Calculated properties

r²SCAN predicts that Pd₃Ge (I4/mcm) (under 9 GPa) (remark: doubtful: the average over energy may be far from the value at the Fermi level itself, and can even change the other way) has a density of states within about 0.4 eV of the Fermi energy of 0.286 states/eV per atom.